DFT results

rutile SnO2, Ca_Sn defect, charge 0, spin 1, about C2v symmetry, nucleus: Sn with 6 O at 2.04 to 2.07 Å, 4.73 Å from the atom with the most spin, mean of 4 alike | DD-PBE0 on HSE06 geometries (remark: the isotropic part lacks core polarization) | a_iso(¹¹⁹Sn): 7.98 MHz | anisotropic ¹¹⁹Sn hyperfine coupling constant b (A∥ = a + 2b): -0.51 MHz
monoclinic HfO2 (P21/c), Sn on Hf's site next to interstitial Cu, charge 0, spin 1/2, about C1 symmetry, nucleus: Sn with 5 O at 2.03 to 2.21 Å and 1 Cu at 2.45 Å, part of the defect and with the most spin | PBEsol on HSE06 geometries (remark: this charge is never the stable one; the isotropic part lacks core polarization) | a_iso(¹¹⁹Sn): -17956 MHz | anisotropic ¹¹⁹Sn hyperfine coupling constant b (A∥ = a + 2b): -93.1 MHz